DFT results

According to PBEsol on rescaled r2SCAN geometries (VASP), Li on Cd's site at the I2 stacking fault on (0001) in CdSe (P63mc) (charge -1, relative to its site in the bulk on the polar fault's lower-energy side) (remark: not checked against measurements; uncertain by about 0.01 eV from the potential step across the fault) has a site energy at 0.4 Å from the fault center toward the cation face (cubic stacking) of 0.022 eV, a site energy at 3.1 Å from the fault center toward the anion face (cubic stacking) of 0.044 eV and a site energy at 4.0 Å from the fault center toward the cation face (hexagonal stacking) of 0.005 eV. At the r2SCAN (VASP) level, Sc solute atom at an Al lattice site, coherent TB on (111), in cubic Al₃Sc (Pm3̄m) (reflection twin, referenced to its site in the bulk) (remark: not checked against measurements) shows an E_site at d = 0.0 Å from the fault center (neighbors: 8 Al, 4 Sc) of 0.048 eV, an E_site at d = 2.3 Å from the fault center (neighbors: 8 Al, 4 Sc) of -0.069 eV and an E_site at d = 4.7 Å from the fault center (neighbors: 8 Al, 4 Sc) of 0.010 eV.